{"formula": "C7H4O6Ru", "sg": "P2_1/c, no. 14", "xc": "r2SCAN+rVV10", "V/N [Å3/atom]": 12.1}